First-principles data

r²SCAN+rVV10 gives OsS₂Br₁₂ (C2/m) (at a pressure of 1.5 GPa) a net spin moment of 0.13 μB per atom.
HSEsol predicts that MnSbS₂Br (C2/m) has a net spin moment of 1.00 μB per atom.